Calculations on PPd2 (Cmc2_1, No. 36) with DFT (PBEsol) yield a formation energy of -0.49 eV/atom.
Calculations on Ga3Al4As6Sb (Imm2) with PET-MAD-S 1.6 (machine-learned potential) yield a formation energy of -0.49 eV/atom.
Calculations on a sheet of SnGeSb4Se8 with DFT (r2SCAN) (remark: doubtful: it includes the strain energy of another functional's geometry) yield a formation energy of -0.24 eV/atom.
With MS-PBEl, we obtain for Ni2Se3 (R-3, No. 148) (remark: doubtful: it includes the strain energy of another functional's geometry) a formation energy of -0.22 eV/atom.
Calculations on In5P2Sb3 (Imm2) with r2SCAN+D4 (remark: doubtful: it includes the strain energy of another functional's geometry) yield a formation energy of -0.25 eV/atom.
Calculations on In3Ga2As3Sb2 (I-4m2) with PET-MAD-S 1.6 (machine-learned potential) yield a formation energy of -0.30 eV/atom.
Calculations on BaCa2CdInZn2 (R3m, No. 160) with optB88-vdW yield a formation energy of -0.32 eV/atom.
With PET-OMAD-S (machine-learned potential), we obtain for AlSiZr6 (P-6m2, No. 187) a formation energy of -0.36 eV/atom.
Calculations on Al2Ir3Ta (P4/mmm, No. 123) with DFT (PBEsol) yield a formation energy of -0.85 eV/atom.
With SevenNet-0 (machine-learned potential), we obtain for ordered Al0.2In0.4Ga0.4N (Immm, No. 71) a formation energy of -0.07 eV/atom.
With PET-OMat-S (machine-learned potential), we obtain for TiMnIrNi (P42/mmc) a formation energy of -0.49 eV/atom.
With DFT (PBEsol), we obtain for Co2Np (Fd-3m, No. 227) a formation energy of -0.04 eV/atom.